formula; space group; case; measured; functional; remark; surface energy [J m-2]
α-quartz GeO2; P3221; (0001) surface, 9.5 Å film; -; TPSS; doubtful: it includes the strain energy of another functional's geometry; 0.67
LiTaO3; Cmcm; (010) surface, 11.3 Å film; -; GGA-PBEsol; -; 3.14
InGa2P2As; Imm2, no. 44; (0 1 0) facet, 6.0 Å film; -; PET-MAD-S 1.6 (machine-learned potential); -; 0.79
InGaAl2Sb4; Cm; (010) surface, 8.8 Å film; -; r²SCAN; doubtful: it includes the strain energy of another functional's geometry; 0.55
Li2MnO2; P-3m1; (0001) surface, 10.5 Å film; -; PBE+U; doubtful: it includes the strain energy of another functional's geometry; 0.42
RuPdSi2; P21; (001) surface, 14.2 Å film; -; optB86b-vdW; doubtful: it includes the strain energy of another functional's geometry; 2.04
tellurium; Pm-3m, no. 221; (0 0 1) facet, 19.2 Å film; -; DFT-LDA; doubtful: it includes the strain energy of another functional's geometry; 0.30
PbGe; P3m1, no. 156; (11-20) facet, 3.9 Å film; -; PET-OMAD-S (machine-learned potential); -; 0.46
ordered In0.5Ga0.5P0.5As0.5; R3m, no. 160; (11-20) facet, 6.2 Å film; -; MACE-MPA-0 (machine-learned potential); -; 0.56
marcasite-type OsP2; Pnnm; (010) surface, 11.8 Å film; -; GGA-PBEsol; -; 2.14
HfPtSi; Pnma, no. 62; (0 0 1) facet, 11.3 Å film; -; r²SCAN; doubtful: it includes the strain energy of another functional's geometry; 2.47
yttrium fluoride; Pnma, no. 62; (0 1 0) facet, 3.5 Å film; -; SevenNet-l3i5+D3(BJ) (machine-learned potential); -; 0.59
CoNiAs2; P-3m1; (11-20) surface, 3.6 Å film; -; PET-OMat-S (machine-learned potential); -; 0.53
PdAg2; Immm, no. 71; (0 0 1) facet, 4.3 Å film; -; EAM (force field); -; 1.16
zinc oxide; -; (10-10) facet, 5.6 Å film; -; SevenNet-l3i5 (machine-learned potential); -; 0.79
ordered Hf0.8Zr0.2C; C2/m, no. 12; (1 0 0) facet, 9.4 Å film; -; r²SCAN; doubtful: it includes the strain energy of another functional's geometry; 4.27
MgZnF4; P-421m; (100) surface, 9.5 Å film; -; PBEsol+U; doubtful: it includes the strain energy of another functional's geometry; 0.67
titanium carbide; P63/mmc, no. 194; (0001) facet, 8.6 Å film; TiC (Fm-3m): mean surface energy = 1.19 J/m² (face); rVV10; doubtful: it includes the strain energy of another functional's geometry; 1.90
ordered MgS0.6Se0.4; R3m, no. 160; (11-20) facet, 4.1 Å film; -; PET-OMat-S (machine-learned potential); -; 0.39
Mg5CdO6; C2/m, no. 12; (1 0 0) facet, 13.9 Å film; -; GGA-PBE; -; 2.17
ordered Sn0.5Ge0.5; P63/mmc, no. 194; (10-10) facet, 10.0 Å film; -; PET-MAD-S 1.6 (machine-learned potential); -; 0.48
cadmium germanium nitride; P3m1, no. 156; (11-20) facet, 4.9 Å film; -; PW91; doubtful: it includes the strain energy of another functional's geometry; 0.81
Ti2PdZn; P4mm, no. 99; (1 1 0) facet, 4.5 Å film; -; PET-OMat-S (machine-learned potential); -; 1.46
In4AlP3As2; Cm; (010) surface, 8.3 Å film; -; GGA-PBEsol; -; 0.68